formula & system & method & distance from the Au atom to its nearest neighbour, C (charge -1) [Å] & displacement of the Au atom from the lattice site (charge -1) [Å] & distance from the Au atom to its nearest neighbour, C (charge -2) [Å] & displacement of the Au atom from the lattice site (charge -2) [Å] & distance from the Au atom to its nearest neighbour, C (charge -3) [Å] & displacement of the Au atom from the lattice site (charge -3) [Å] \\
\hline
4H-SiC & gold incorporated on the silicon sublattice, on the 2b site with 4 C neighbours at a mean 1.89 Å & r2SCAN & 2.13 & 0.02 & 2.14 & 0.02 & 2.16 & 0.02 \\